When Ba2Pd4PGe3 (P4mm, No. 99) is calculated with DFT (PBE), the calculated band gap is 0.00 eV.
We ran PBE0 on AsI3 (R-3, No. 148) (at 0.5 GPa) and found that its calculated band gap is 3.36 eV. In experiments on AsI3 (R-3) at ambient pressure, the band gap is 2.54 eV (single crystal, linear extrapolation to 0 K).
When Ba4Bi2PN (Amm2, No. 38) is calculated with DFT (r2SCAN), the calculated band gap is 0.00 eV.
We ran PW91 on a nanosheet of TaSe2 and found that its calculated band gap is 0.00 eV.
We ran DFT (PBEsol) on Li2MnFeO4 (P2, No. 3) (+1.5% uniaxial strain along [010], other dimensions held) and found that its calculated band gap is 0.00 eV.
We ran DFT (PBEsol) on low kalsilite (KAlSiO4) (-3% biaxial strain in the (11-20) plane, other dimensions held) and found that its calculated band gap is 4.61 eV.
We ran GW (G0W0 from LDA) on SiGe (P3m1, No. 156) (+1% biaxial strain in the (10-10) plane) and found that its calculated band gap is 0.55 eV. When Si0.5Ge0.5 (alloy, amorphous) is measured, the optical gap is 1.45 eV (film, hydrogenated a-Si,Ge:H, about 50 at.% Ge, glow discharge, Tauc plot).
We ran DFT (PBEsol) on ScAl3N4 (Pm) (on the lattice of GaAl3N4) and found that its calculated band gap is 3.67 eV.